First-principles data

PBE gives Sr2ZrRuO6 in I4/m, no. 87 (uniaxial [001] strain of +1.6%) a computed band gap of 0.0 eV.
PBEsol predicts that ZrTiN2 in C2/m, no. 12 has a formation energy of -1.9 eV per atom.
PBE+D3(BJ) gives zinc-blende CdTe in F-43m (-2.4% biaxial strain in the (001) plane) a lowest optical phonon at the zone centre (negative if imaginary) of 148.5 cm⁻¹.
WC gives RhFe4 in R-3m, no. 166 a computed band gap of 0.0 eV.
PBEsol gives CaMg4Mn in P-6m2, no. 187 a net magnetic moment of 0.7 μB per atom.
MACE-MPA-0 (machine-learned potential) predicts that Hf2WSiO8 in I-4m2, no. 119 has a volume of 12 Å³ per atom.
PET-OMat-S (machine-learned potential) predicts that Co3Ag3Sb2 in P4mm has a shear modulus (Hill average) of 23.06 GPa, a Young's modulus (Hill average) of 62.67 GPa, an elastic constant C11 of 109.9 GPa, an elastic constant C12 of 66.27 GPa, an elastic constant C13 of 56.54 GPa and an elastic constant C33 of 92.69 GPa.
r2SCAN+rVV10 gives In8WSSe6 in P3m1, no. 156 (+2.25% [1-100]/[11-20] shear strain) a density of states within about 0.4 eV of the Fermi level of 0.230 states/eV per atom, an energy relative to the unstrained cell of 0.667 meV/atom and a shear stress of 0.335 GPa.